Computed values

When jalpaite Ag3CuS2 is calculated with r2SCAN0, the calculated minimum direct band gap is 1.92 eV. Experiment gives it a band gap of 1.05 eV (tetragonal, 298 K, direct, approximate value). When wolframite-type InNbO4 is calculated with r2SCAN, the enthalpy of formation is -2.5 eV per atom.